{"formula": "MnFe4Al2Si", "sg": "P4/mmm", "xc": "DFT (PBEsol)", "net magnetic moment [μB/atom]": 0.00}
{"formula": "Ho2O3", "sg": "C2/m", "xc": "DFT (PBEsol)", "remark": "4f moments left out", "net magnetic moment [μB/atom]": 0.00}